Calculated properties

r²SCAN+rVV10 predicts that initially bare monoclinic ZrO2(-111), after adsorbing 1.5 HF per nm² (1.33 nm² cell) (remark: from a provisional projection) has a mean H-O ICOHP (added H bonded to 1 O) of -9.33 eV and a mean H-O bond order ICOBI (added H bonded to 1 O) of 0.80.
r²SCAN+rVV10 predicts that amorphous HfO<sub>2</sub> with F (rearranged, 3.3 HF adsorbed per nm²) (1.20 nm² cell) (remark: a rebuilt layer, which a real surface needn't reach; from a provisional projection; one patch of a glass that a learned potential made) has a mean H-O ICOHP (added H bonded to 1 O) of -9.07 eV and a mean H-O bond order ICOBI (added H bonded to 1 O) of 0.73.